First-principles data

SCAN+rVV10 predicts that A15 AuTa₃ (ε_[001] = +1%, uniaxial) has a density of states N(E) averaged over approximately EF ± 0.2 eV of 1.362 states/eV per atom, a strain energy of 1.801 meV atom⁻¹ and a tension-positive uniaxial stress of 3.654 GPa. DFT (PBEsol) gives Co₂GeNiSi (P6̄m2, No. 187) (under an applied pressure of 6 GPa) a density of states N(E) averaged over approximately EF ± 0.2 eV of 0.863 states/eV per atom, an intraband plasma frequency ωp (isotropic average) of 4.170 eV, an unscreened plasma energy in the basal plane of 4.570 eV, a c-axis Drude plasma frequency of 3.227 eV, a ρ0λ averaged over transport directions of 10.79 10⁻¹⁶ Ω m² and a ρλ figure of merit for basal-plane transport of 9.387 10⁻¹⁶ Ω m². DFT (PBEsol) predicts that Ba (Im-3m) (+3% biaxial strain in the (001) plane) has a density of states N(E) averaged over approximately EF ± 0.2 eV of 1.295 states/eV per atom, an average vF of 3.684 10⁵ m/s, an intraband plasma frequency ωp (isotropic average) of 2.886 eV, an unscreened plasma energy in the basal plane of 2.911 eV, a c-axis Drude plasma frequency of 2.837 eV and a ρ0λ averaged over transport directions of 24.20 10⁻¹⁶ Ω m². DFT (LDA) predicts that the Nb-Mo compound NbMo₂ (Cmcm, No. 63) has a density of states N(E) averaged over approximately EF ± 0.2 eV of 0.525 states/eV per atom. rMS-RPBEl predicts that the Ti-Mo-Ga compound TiMo₆Ga (Amm2, No. 38) (remark: doubtful: the average over energy may be far from the value at the Fermi level itself, and can even change the other way) has a density of states N(E) averaged over approximately EF ± 0.2 eV of 0.817 states/eV per atom. hybrid DFT (HSE06) predicts that the nickel zinc arsenide NiZnAs (F4̄3m, No. 216) has a density of states N(E) averaged over approximately EF ± 0.2 eV of 0.340 states/eV per atom and an average vF of 8.773 10⁵ m/s. DFT (PBEsol) predicts that the hafnium vanadium nitride Hf₃VN₄ (P6̄m2, No. 187) has a density of states N(E) averaged over approximately EF ± 0.2 eV of 0.512 states/eV per atom, a shear modulus (VRH average) of 144.8 GPa, a Hill Young's modulus EH of 370.9 GPa, a c11 of 507.6 GPa, a c12 of 155.9 GPa and a c13 of 164.7 GPa. rMS-RPBEl gives the Cu-Al compound CuAl₅ (P4/mmm, No. 123) (remark: doubtful) a density of states N(E) averaged over approximately EF ± 0.2 eV of 0.332 states/eV per atom. HSE12s gives the indium rhodium telluride InRhTe₂ (R3̄m, No. 166) a density of states N(E) averaged over approximately EF ± 0.2 eV of 0.453 states/eV per atom and an average vF of 5.678 10⁵ m/s. HISS+SOC gives the Ta-Ni-Cd compound TaNi₆Cd (P4/mmm, No. 123) (same cell size and shape as TaNi₆In) a density of states N(E) averaged over approximately EF ± 0.2 eV of 0.363 states/eV per atom. hybrid DFT (HSE06) gives the Ti-Mo compound TiMo₂ (Cmmm, No. 65) a density of states N(E) averaged over approximately EF ± 0.2 eV of 0.934 states/eV per atom. hybrid DFT (HSE06) predicts that CaMnRhP2 (I-4m2) (+0.5% uniaxial strain along [100]) has a density of states N(E) averaged over approximately EF ± 0.2 eV of 0.259 states/eV per atom, a strain energy of 0.326 meV atom⁻¹ and a tension-positive uniaxial stress of 1.329 GPa. DFT (PBEsol) gives the scandium gallium silicide Sc₃Ga₄Si₂ (P6̄2m, No. 189) a density of states N(E) averaged over approximately EF ± 0.2 eV of 0.410 states/eV per atom, a shear modulus (VRH average) of 53.73 GPa, a Hill Young's modulus EH of 135.4 GPa, a c11 of 167.0 GPa, a c12 of 66.31 GPa and a c13 of 58.14 GPa. rev-vdW-DF2 predicts that the Mo-W compound Mo₃W₅ (I4̄m2, No. 119) (same cell size and shape as Nb₃W₅) has a density of states N(E) averaged over approximately EF ± 0.2 eV of 0.536 states/eV per atom. optB88-vdW predicts that the Mg-In-Sn compound Mg₆InSn (P6̄m2, No. 187) has a density of states N(E) averaged over approximately EF ± 0.2 eV of 0.349 states/eV per atom. optB86b-vdW predicts that the Mg-Zr-Al compound Mg₃Zr₄Al (P4/mmm, No. 123) has a density of states N(E) averaged over approximately EF ± 0.2 eV of 0.785 states/eV per atom. HISS gives InBi (P4/nmm) a density of states N(E) averaged over approximately EF ± 0.2 eV of 0.185 states/eV per atom. DFT (r2SCAN) predicts that the molybdenum arsenide MoAs₂ (Cmc2₁, No. 36) has a density of states N(E) averaged over approximately EF ± 0.2 eV of 0.173 states/eV per atom, a shear modulus (VRH average) of 106.6 GPa, a Hill Young's modulus EH of 259.3 GPa, an energy difference ΔE with respect to the C2/m phase of 30.20 meV atom⁻¹, a Poisson's ratio (Voigt–Reuss–Hill average) of 0.216 and a longitudinal wave velocity of the polycrystalline aggregate of 6.081 km s⁻¹. DFT (r2SCAN) predicts that W2IrNiCu2Al2 (P-4m2) (on the lattice of Ti2IrNiCu2Al2) has a density of states N(E) averaged over approximately EF ± 0.2 eV of 0.761 states/eV per atom. DFT (PBEsol) predicts that Co₆Ge₂Si (P6̄2m, No. 189) has a density of states N(E) averaged over approximately EF ± 0.2 eV of 1.351 states/eV per atom, a near-EF spin polarization of -56.71 %, a shear modulus (VRH average) of 81.92 GPa, a Hill Young's modulus EH of 216.9 GPa, a c11 of 345.4 GPa and a c12 of 207.2 GPa. r2SCAN+rVV10 gives In₄S₃SeTe₂ (R3m, No. 160) a density of states N(E) averaged over approximately EF ± 0.2 eV of 0.136 states/eV per atom. mBEEF predicts that Mg2RuGa3 (R-3m) has a density of states N(E) averaged over approximately EF ± 0.2 eV of 0.355 states/eV per atom. hybrid DFT (HSE06) gives SbB3P2As2 (P3m1) a density of states N(E) averaged over approximately EF ± 0.2 eV of 0.098 states/eV per atom. HSE03 predicts that the Ti-Pt compound Ti₃Pt (Pm3̄n, No. 223) has a density of states N(E) averaged over approximately EF ± 0.2 eV of 0.943 states/eV per atom.